GGA-PBEsol gives the Ta-Co-Ni-Al compound Ta2Co5NiAl4 [I4/mmm] a compression modulus of 207 GPa.
vdW-DF3-opt2 gives a (010)-oriented film of beryllium zinc sulfide BeZnS2 (roughly 7 Å in thickness, a {110} face of the cubic parent, outermost sulfur substituted with selenium) a conduction band minimum below the vacuum level of 3.39 eV.